Formula  Case  Method  Remark  Segregation energy from substitutional solution in the CuAl2 bulk (negative when the solute is bound) [eV]
P substituting for Al at the Σ5 (310)[001] symmetric tilt grain boundary in θ-CuAl2  substituting on the most compressed Al site, one solute atom per 0.91 nm²  r²SCAN  not checked against measurements  -0.03